Simulation summary

CuAg5 (space group Cmmm), -3% biaxial strain in the (001) plane | EAM (force field) | E(ε) − E(0) 10.42 meV per atom | direction-averaged in-plane stress σip (positive for tension) -4.072 GPa
Ti8Ge (space group #139), uniaxial strain ε = +1% along [110] | MACE-MPA-0 (machine-learned potential) (remark: doubtful: it relaxed to a cell whose proportions differ from the given one's by over 8%) | E(ε) − E(0) 0.354 meV per atom | stress along the uniaxial loading direction (positive for tension) 0.669 GPa
Zr2Ir3CuSi4 (space group #115), +3% biaxial strain in (001), no Poisson relaxation | MACE-MPA-0 (machine-learned potential) | E(ε) − E(0) 28.59 meV per atom | direction-averaged in-plane stress σip (positive for tension) 9.051 GPa
Pt3AuPd2Cu6 (space group #107), +3% biaxial strain in (100), no Poisson relaxation | GGA-PBEsol | E(ε) − E(0) 28.25 meV per atom | direction-averaged in-plane stress σip (positive for tension) 10.72 GPa
Rb2SiH6 (space group Fm-3m), -3% biaxial strain in the (111) plane, other dimensions held | r²SCAN | E(ε) − E(0) 4.736 meV per atom | direction-averaged in-plane stress σip (positive for tension) -1.636 GPa
ordered GeSe0.5Te0.5 (space group #31), under biaxial strain of -1.2% in the (010) plane | rev-vdW-DF2 | E(ε) − E(0) 2.178 meV per atom | direction-averaged in-plane stress σip (positive for tension) -1.082 GPa
Ba2LaCoO6 (space group #225), +2% biaxial strain in (001), no Poisson relaxation | PET-OMat-S (machine-learned potential) | E(ε) − E(0) 7.696 meV per atom | direction-averaged in-plane stress σip (positive for tension) 3.749 GPa
Ga3PAsSb (space group #156), +2% strain along [0001], no Poisson relaxation | r²SCAN | E(ε) − E(0) 4.093 meV per atom | stress along the uniaxial loading direction (positive for tension) 2.794 GPa
Na2AuGaF6 (space group #12), +1% biaxial strain in (100), no Poisson relaxation | r²SCAN | E(ε) − E(0) 0.188 meV per atom | direction-averaged in-plane stress σip (positive for tension) 0.767 GPa
Mo6Al7 (space group #166), uniaxial strain ε = -2% along [0001] | PET-OMAD-S (machine-learned potential) | E(ε) − E(0) 6.224 meV per atom | stress along the uniaxial loading direction (positive for tension) -6.886 GPa
rock-salt InN (space group #225), under biaxial strain of -2.4% in the (001) plane | GGA-PBEsol | E(ε) − E(0) 15.51 meV per atom | direction-averaged in-plane stress σip (positive for tension) -8.553 GPa
Sc2W2BC2 (space group P1), -1.6% biaxial strain in the (001) plane | SevenNet-l3i5 (machine-learned potential) | E(ε) − E(0) 7.370 meV per atom | direction-averaged in-plane stress σip (positive for tension) -5.602 GPa
SrBi2O6 (space group #162), +3% strain along [11-20], no Poisson relaxation | MACE-MPA-0+D3(BJ) (machine-learned potential) | E(ε) − E(0) 7.418 meV per atom | stress along the uniaxial loading direction (positive for tension) 4.646 GPa
LaIn2BiSe4 (space group #10), +2.4% biaxial strain in (010), no Poisson relaxation | MACE-MPA-0 (machine-learned potential) | E(ε) − E(0) 8.021 meV per atom | direction-averaged in-plane stress σip (positive for tension) 1.611 GPa
AgGa2PSe2 (space group #119), under biaxial strain of +1% in the (001) plane | r²SCAN | E(ε) − E(0) 1.172 meV per atom | direction-averaged in-plane stress σip (positive for tension) 0.856 GPa
Co2Al5 (space group #194), under biaxial strain of -0.8% in the (11-20) plane | SevenNet-0 (machine-learned potential) | E(ε) − E(0) 0.737 meV per atom | direction-averaged in-plane stress σip (positive for tension) -1.071 GPa
Ba2PtNi3 (space group #166), uniaxial strain ε = +2% along [0001] | PET-OMat-S (machine-learned potential) | E(ε) − E(0) 2.109 meV per atom | stress along the uniaxial loading direction (positive for tension) 1.719 GPa
Zr3InN (space group #221), uniaxial strain ε = -1% along [001] | PET-OMat-S (machine-learned potential) | E(ε) − E(0) 0.386 meV per atom | stress along the uniaxial loading direction (positive for tension) -0.702 GPa
Heusler FeCo2Ga, under biaxial strain of +1.6% in the (001) plane | PET-OMat-S (machine-learned potential) | E(ε) − E(0) 3.948 meV per atom | direction-averaged in-plane stress σip (positive for tension) 3.419 GPa
In2Ga3As2Sb3 (space group R3m), +1.6% biaxial strain in the (0001) plane, other dimensions held | PET-OMAD-S+D3(BJ) (machine-learned potential) | E(ε) − E(0) 5.347 meV per atom | direction-averaged in-plane stress σip (positive for tension) 1.873 GPa
MgZn3O4 (space group Pm), +0.75% uniaxial strain along [001] | GGA-PBEsol | E(ε) − E(0) 0.217 meV per atom | stress along the uniaxial loading direction (positive for tension) 0.875 GPa
TiTaCu5Pt (space group #25), under biaxial strain of -1.2% in the (001) plane | EAM (force field) | E(ε) − E(0) 2.203 meV per atom | direction-averaged in-plane stress σip (positive for tension) -2.209 GPa
MnFeZrGe2 (space group #119), under biaxial strain of +1% in the (110) plane | CHGNet 0.3.0 (machine-learned potential) | E(ε) − E(0) 1.537 meV per atom | direction-averaged in-plane stress σip (positive for tension) 1.573 GPa
K2NiH4 (space group #139), sheared by +0.75% between the [001] and [100] axes | r²SCAN | E(ε) − E(0) 0.027 meV per atom | shear stress τ 0.065 GPa